Simulation summary

Within DFT (PBEsol), Ru self-diffusion along the Σ7 (21-30)[0001] symmetric tilt grain boundary in hcp Ru (remark: the same calculation in r2SCAN missed its lab check) is found to have a migration activation energy of Ru monovacancies along [0001] of 1.23 eV, a migration activation energy of Ru monovacancies along [4-510] of 2.10 eV and a diffusion barrier of the Ru self-interstitial along [0001] of 0.83 eV. Within DFT (r2SCAN), Si-doped monoclinic Hf0.5Zr0.5O2 (P21/c) with 3.12% of cation sites substituted (stress-free, Zr16Hf15SiO64 SQS supercell, one configuration) (remark: not checked against measurements) is found to have a short lattice constant of the pseudocubic cell of 5.125 Å, a middle pseudocubic lattice parameter of 5.170 Å and a largest pseudocubic lattice parameter of 5.339 Å. the gas-phase reaction WF6 + SiH(OSiH3)3 → W(Si(OSiH3)3)F5 + HF (second reactant: a molecular model of a hydride; surface modeled: silica) was studied in ωB97X-D3(BJ), where its S(products) − S(reactants) at 298 K and 1 bar equals -13.8 J/(mol K) and its zero-point energy correction to the reaction enthalpy equals -1.8 kJ/mol. Within LC-ωPBE-D3(BJ)/SMD//B3LYP-D4, the aq. reaction producing Si(OH)(SiH3)(OSiH3)2 + H2 from H2O + SiH(SiH3)(OSiH3)2 (in pure water, 1 M undissociated molecules, continuum solvation only) (remark: checked against only a few measurements) is found to have a Gibbs free energy of reaction at 25 °C of -86.9 kJ/mol.